DFT results

We ran DFT-PBEsol on NiBi₂HfO₆ (R3, rhombohedral) (remark: doubtful) and found that its harmonic mean of the directional hole effective masses is 3.880 m_e.